DFT results

Y3AlC3 (space group Pmma); r²SCAN+rVV10; plasma frequency ω$_p$ 3.28 eV; root mean square (RMS) electron velocity on the Fermi surface 5.07 ×10⁵ m/s; ρ$_0$ × λ 24.5 ×10⁻¹⁶ Ω m²; lowest plasma frequency ω$_p$ 2.33 eV; max. plasma freq. 3.78 eV; ρ$_{0λ}$ along the best axis 19.4 ×10⁻¹⁶ Ω m²
Y5BiSb4 (space group R-3m); r²SCAN+rVV10; plasma frequency ω$_p$ 2.21 eV; root mean square (RMS) electron velocity on the Fermi surface 6.92 ×10⁵ m/s; ρ$_0$ × λ 71.6 ×10⁻¹⁶ Ω m²; lowest plasma frequency ω$_p$ 2.13 eV; max. plasma freq. 2.25 eV; ρ$_{0λ}$ along the best axis 69.4 ×10⁻¹⁶ Ω m²
tetragonal Zr$_2$MnNi$_9$ (space group P4/mmm); r²SCAN; plasma frequency ω$_p$ 3.29 eV; root mean square (RMS) electron velocity on the Fermi surface 3.60 ×10⁵ m/s; ρ$_0$ × λ 19.8 ×10⁻¹⁶ Ω m²; lowest plasma frequency ω$_p$ 2.55 eV; max. plasma freq. 3.61 eV; ρ$_{0λ}$ along the best axis 16.1 ×10⁻¹⁶ Ω m²
tetragonal Ba$_2$ZnAl$_7$ (space group P$\bar{4}$m2); r²SCAN; plasma frequency ω$_p$ 3.53 eV; root mean square (RMS) electron velocity on the Fermi surface 6.56 ×10⁵ m/s; ρ$_0$ × λ 28.6 ×10⁻¹⁶ Ω m²; lowest plasma frequency ω$_p$ 1.79 eV; max. plasma freq. 4.14 eV; ρ$_{0λ}$ along the best axis 21.8 ×10⁻¹⁶ Ω m²
monoclinic TaMo$_3$ (space group P2$_1$/m); r²SCAN; plasma frequency ω$_p$ 6.25 eV; root mean square (RMS) electron velocity on the Fermi surface 7.73 ×10⁵ m/s; ρ$_0$ × λ 10.3 ×10⁻¹⁶ Ω m²; lowest plasma frequency ω$_p$ 5.95 eV; max. plasma freq. 6.40 eV; ρ$_{0λ}$ along the best axis 9.62 ×10⁻¹⁶ Ω m²
orthorhombic Ca$_5$Mg$_2$Ni$_2$ (space group Cmce); r²SCAN; plasma frequency ω$_p$ 2.79 eV; root mean square (RMS) electron velocity on the Fermi surface 3.89 ×10⁵ m/s; ρ$_0$ × λ 26.3 ×10⁻¹⁶ Ω m²; lowest plasma frequency ω$_p$ 2.32 eV; max. plasma freq. 3.01 eV; ρ$_{0λ}$ along the best axis 23.0 ×10⁻¹⁶ Ω m²
orthorhombic HfCoAl$_2$ (space group Cmcm); r²SCAN; plasma frequency ω$_p$ 3.91 eV; root mean square (RMS) electron velocity on the Fermi surface 4.47 ×10⁵ m/s; ρ$_0$ × λ 15.6 ×10⁻¹⁶ Ω m²; lowest plasma frequency ω$_p$ 2.77 eV; max. plasma freq. 4.77 eV; ρ$_{0λ}$ along the best axis 10.9 ×10⁻¹⁶ Ω m²
MnRhPt6 (space group P4/mmm); r²SCAN; plasma frequency ω$_p$ 4.61 eV; root mean square (RMS) electron velocity on the Fermi surface 3.07 ×10⁵ m/s; ρ$_0$ × λ 7.89 ×10⁻¹⁶ Ω m²; lowest plasma frequency ω$_p$ 4.05 eV; max. plasma freq. 4.87 eV; ρ$_{0λ}$ along the best axis 7.23 ×10⁻¹⁶ Ω m²
CaYCo4 (space group F-43m); r²SCAN; plasma frequency ω$_p$ 3.47 eV; root mean square (RMS) electron velocity on the Fermi surface 2.34 ×10⁵ m/s; ρ$_0$ × λ 12.2 ×10⁻¹⁶ Ω m²; spin polarisation of the current 24 %
monoclinic Pu$_2$Br$_5$ (space group P2$_1$/m); r²SCAN+rVV10; plasma frequency ω$_p$ 0.41 eV; root mean square (RMS) electron velocity on the Fermi surface 0.47 ×10⁵ m/s; ρ$_0$ × λ 160 ×10⁻¹⁶ Ω m²; lowest plasma frequency ω$_p$ 0.10 eV; max. plasma freq. 0.61 eV; ρ$_{0λ}$ along the best axis 80.6 ×10⁻¹⁶ Ω m²
Sr2Ca2Zn3 (space group R-3m); r²SCAN; plasma frequency ω$_p$ 2.50 eV; root mean square (RMS) electron velocity on the Fermi surface 3.54 ×10⁵ m/s; ρ$_0$ × λ 31.2 ×10⁻¹⁶ Ω m²; lowest plasma frequency ω$_p$ 2.40 eV; max. plasma freq. 2.55 eV; ρ$_{0λ}$ along the best axis 29.6 ×10⁻¹⁶ Ω m²
trigonal LiBa$_3$Re$_2$O$_9$ (space group P$\bar{3}$m1); r²SCAN; plasma frequency ω$_p$ 1.59 eV; root mean square (RMS) electron velocity on the Fermi surface 3.27 ×10⁵ m/s; ρ$_0$ × λ 64.1 ×10⁻¹⁶ Ω m²; lowest plasma frequency ω$_p$ 0.66 eV; max. plasma freq. 1.89 eV; ρ$_{0λ}$ along the best axis 45.3 ×10⁻¹⁶ Ω m²